{"compound": "Al8ScEu", "space_group": "C2/m", "system": "[010] axis strained uniaxially by -1.5%", "method": "LDA", "longest Eu–X distance (X = first-shell neighbor) [Å]": 3.624, "average strain perpendicular to the loading direction [%]": 0.602}
{"compound": "EuZnSi", "space_group": "Immm", "system": "+0.8% biaxial strain in the (100) plane", "method": "PBEsol", "longest Eu–X distance (X = first-shell neighbor) [Å]": 3.200}